According to WC, hexagonal CoGeV [P6_3/mmc] (-2.4% biaxial strain in (0001), no Poisson relaxation) (remark: doubtful: the average over energy may be far from the value at the Fermi level itself, and can even change the other way) has a density of states within about 0.2 eV of the Fermi level of 1.012 states/eV per atom.
At the LDA level, tetragonal CuHf2Rh [P4/mmm] shows a density of states within about 0.2 eV of the Fermi level of 0.984 states/eV per atom and a mean Fermi velocity of 3.476 10⁵ m/s.
At the LDA level, LuNi2B2C [I4/mmm] (+1% uniaxial strain along [001]) shows a density of states within about 0.2 eV of the Fermi level of 0.497 states/eV per atom, an energy relative to the unstrained cell of 0.700 meV/atom and a uniaxial stress, positive in tension of 2.690 GPa.
At the HISS level, hexagonal HInS [P-6m2] shows a density of states within about 0.2 eV of the Fermi level of 0.159 states/eV per atom and a mean Fermi velocity of 6.401 10⁵ m/s.
According to MGGAC, tetragonal AuLaSnZn2 [I4mm] has a density of states within about 0.2 eV of the Fermi level of 0.396 states/eV per atom.
According to PBEsol+SOC, cubic PdSiTe [F-43m] has a density of states within about 0.2 eV of the Fermi level of 0.224 states/eV per atom and a mean Fermi velocity of 4.879 10⁵ m/s.
At the r²SCAN level, cubic Co2CuNb [Fm-3m] (+1.5% (001) biaxial strain) shows a density of states within about 0.2 eV of the Fermi level of 0.345 states/eV per atom, a mean Fermi velocity of 3.411 10⁵ m/s, an energy relative to the unstrained cell of 2.785 meV/atom and a mean in-plane stress, positive in tension of 2.719 GPa.
At the LDA level, Rh3ZnGa2 [P4/mmm] shows a density of states within about 0.2 eV of the Fermi level of 0.221 states/eV per atom.
According to LDA, Ru2Rh [C2/c] (on the lattice of Ru2Ni) has a density of states within about 0.2 eV of the Fermi level of 0.779 states/eV per atom.
At the TPSS level, tetragonal AlW [P4/nmm] shows a density of states within about 0.2 eV of the Fermi level of 0.469 states/eV per atom and a mean Fermi velocity of 4.588 10⁵ m/s.
According to PBEsol, cubic CoNiZnZr [F-43m] (+1% axial strain in the [111] direction) has a density of states within about 0.2 eV of the Fermi level of 0.832 states/eV per atom, a mean Fermi velocity of 3.110 10⁵ m/s, an energy relative to the unstrained cell of 0.729 meV/atom and a uniaxial stress, positive in tension of 1.816 GPa.
At the TM level, cubic InTe [Fm-3m] (-2.4% (111) biaxial strain) shows a density of states within about 0.2 eV of the Fermi level of 0.453 states/eV per atom, a mean Fermi velocity of 9.891 10⁵ m/s, an energy relative to the unstrained cell of 5.944 meV/atom and a mean in-plane stress, positive in tension of -1.460 GPa.
At the MS-PBEl level, Ti2Nb3CN4 [P-6m2] shows a density of states within about 0.2 eV of the Fermi level of 0.524 states/eV per atom.
According to PBEsol+SOC, tetragonal Ni2ReTi3 [P4/mmm] has a density of states within about 0.2 eV of the Fermi level of 1.093 states/eV per atom.
According to AM05, Ca2MgZn3 [R-3m] has a density of states within about 0.2 eV of the Fermi level of 0.574 states/eV per atom.
At the mBEEF level, tetragonal NbSc2Zn [P4/mmm] (lattice fixed to that of Sc2ZrZn) shows a density of states within about 0.2 eV of the Fermi level of 0.876 states/eV per atom and a mean Fermi velocity of 3.232 10⁵ m/s.